First-principles data

| Formula | Space group | Functional | Tuned fraction of short-range exact exchange [%] | Wannier function spread (tuning orbital) [Å²] |
|---|---|---|---|---|
| RbBr2F | P-6m2 | an optimally tuned hybrid (PBE-based) | 45.1 | 1.59 |
| LiTe2Y | I4_1/amd | an optimally tuned hybrid (PBE-based) | 36.1 | 3.20 |
| Er4Cu(C2O4)2(HPO3)4(OH)·7H2O | P1 | an optimally tuned hybrid (PBE-based) | 34.3 | 1.99 |
| K3LuO7Si2 | P6_3/mmc | an optimally tuned hybrid (PBE-based) | 34.8 | 1.01 |
| CaPtF6 | R-3 | an optimally tuned hybrid (PBE-based) | 42.1 | 2.42 |
| I2MgO6 | P2_1 | an optimally tuned hybrid (PBE-based) | 27.5 | 2.22 |
| BeCd4Te5 | Imm2 | an optimally tuned hybrid (PBE-based) | 34.1 | 3.54 |